When the etch step (*Ge)2(*GeF)SiF + F2(g) → (*Ge)(*GeF)SiF2 + *GeF (F2 breaking the Si-Ge back bond; Ge in place of three of the site's Si neighbours) on (2×1) Si(100) with one fluorine atom chemisorbed on each atom of the surface dimers (1.18 nm² cell) is calculated with r2SCAN+rVV10, the post-reaction outward dipole of the simulation cell minus that of the pre-reaction surface (any gas-phase product excluded) is -0.12 e Å.

We ran r2SCAN+rVV10 on the etch step (*Si)GeF3 + HF(g) + H2O(g) → *SiH + GeF4(g) + H2O(g) (HF breaking the last Ge-Si back bond, with H2O as the proton's relay; once the site has reacted with 2 HF) on Si0.5Ge0.5(100)(2×1) with two H per dimer (one on each atom) (at the Ge that starts bonded to F at 1.73, F at 1.75, F at 1.75 and Si at 2.39 Å, whose 2.39 Å bond breaks, 1.22 nm² cell) (remark: one random arrangement of the alloy) and found that its change in the slab's outward dipole per simulation cell on going from the unreacted surface to the saddle point is 0.25 e Å, its Hirshfeld charge of the reacting Si in the TS is 0.01 e, its Hirshfeld charge of the reacting Ge in the TS is 0.51 e, its Hirshfeld charge of the reacting F in the TS is -0.20 e and its Hirshfeld charge of the reacting O in the TS is -0.13 e.

When the etch step (*O)3SiF + HF(g) → (*O)2SiF2 + *OH (HF breaking the Si-O back bond; biaxially strained by -4%) on OH-terminated SiO2(101) (α-cristobalite, single silanols, 4.9 OH nm⁻²) (1.50 nm² cell) is calculated with r2SCAN+rVV10, the outward dipole moment of the cell with the products adsorbed, relative to the unreacted surface is -0.11 e Å.